First-principles data

Within PET-OMat-S (machine-learned potential), a Nb2TiSi6(001) slab (space group No. 21) (6.6 Å film) is found to have a surface formation energy of 1.87 J/m^2. Within r2SCAN+SOC, a Pb dopant on a Ga site (next to 3 As and 1 P) in AlGa2PAs2 (space group No. 5) (1 in 12) (remark: doubtful: it includes the strain energy of another functional's geometry) is found to have a substitution energy of 2.21 eV. Within r²SCAN, a Ni2Co(100) slab (space group No. 15) (8.0 Å film) is found to have a vacuum work function of 4.98 eV. A (110) thin film of V5Ti (about 14 Å thick ({211} on the underlying cubic axes), with Nb for the outermost V) was studied in r²SCAN, where its calculated Eg equals 0.00 eV.